DFT results

crystal & symmetry & functional & remark & E$_{form}$ [eV atom⁻¹] & expt. \\
\hline
MgCaTe$_{2}$ & P4/mmm, no. 123 & r2SCAN & - & -1.41 & - \\
CdZnSSe & Cm, no. 8 & TM & doubtful: it includes the strain energy of another functional's geometry & -0.59 & - \\
Li$_{2}$TeBr$_{6}$ & P$\bar{3}$1m, no. 162 & MACE-MPA-0+D3(BJ) (machine-learned potential) & - & -1.21 & - \\
Li$_{2}$Ag$_{2}$TiS$_{4}$ & I$\bar{4}$2m, no. 121 & PBEsol & - & -0.96 & - \\
Ti3MoRu4 & Pmmm & PET-MAD-S 1.6 (machine-learned potential) & - & -0.58 & - \\
Ba$_{2}$MgH$_{6}$ & P$\bar{3}$m1, no. 164 & SCAN & - & -0.58 & - \\
BaMnAs & P4/nmm, no. 129 & HSE06 & doubtful: it relaxed to a cell whose proportions differ from the given one's by over 8% & -0.81 & - \\
Cu$_{2}$Ge & Fm$\bar{3}$m, no. 225 & WC & - & 0.24 & - \\
TiAg$_{2}$ & P6/mmm, no. 191 & rMS-RPBEl & - & 0.03 & - \\
CuInAl$_{2}$Ga$_{2}$O$_{8}$ & Imm2, no. 44 & LDA & doubtful: it includes the strain energy of another functional's geometry & -2.29 & - \\
ZrRhNiCu & Pmmm, no. 47 & PBEsol & - & -0.50 & - \\
Li$_{2}$TlGaSe$_{4}$ & I$\bar{4}$, no. 82 & r2SCAN & - & -0.90 & - \\
HfTi$_{2}$InB & P4/mmm, no. 123 & BEEF-vdW & - & -0.34 & - \\
Cd$_{5}$HgS$_{4}$Se$_{2}$ & C2, no. 5 & BEEF-vdW & - & -0.48 & - \\
Cs$_{2}$AgSb & Cmcm, no. 63 & PET-OMat-S+D3(BJ) (machine-learned potential) & - & -0.36 & - \\
YCuGa$_{2}$Al$_{4}$ & P4/mmm, no. 123 & SCAN+rVV10 & - & -0.40 & - \\
MgBeCd4Se2Te4 & C2 & OFR2 & - & -0.61 & - \\
AlGa$_{3}$O$_{4}$F$_{4}$ & P3m1, no. 156 & PBEsol+D3 & - & -2.44 & - \\
scheelite-type BaMoO$_{4}$ & - & r2SCAN & - & -2.80 & formation enthalpy = -373.8 kcal/mol (298 K) \\
CuNi$_{2}$Si & P4/mmm, no. 123 & PBEsol & - & -0.39 & - \\
Ni$_{5}$Ge & Cmmm, no. 65 & SevenNet-l3i5 (machine-learned potential) & - & -0.18 & - \\
Hf$_{2}$MoAg & Fm$\bar{3}$m, no. 225 & r2SCAN & - & -0.03 & - \\
Zn2CdSe3 & I212121 & HSE06 & - & -0.67 & - \\
Zr$_{3}$S$_{5}$Se & R3, no. 146 & r2SCAN+rVV10 & - & -1.83 & - \\